DFT results

Within DFT-r2SCAN, C-for-O substitution near the interface of a-SiO₂ capping a-InGaZnO₄ (model 2) (within non-crystalline InGaZnO₄, 6.6 Å from interface no. 1) (remark: one site in one model; a metastable level in HSE06; the glass itself may hold the carrier; includes a wider rearrangement of the stack; the same calculation in HSE06 missed its lab check) is found to have a Fermi level above the amorphous InGaZnO₄ VBM at which charge states +1 and 0 have equal formation energy of 1.42 eV.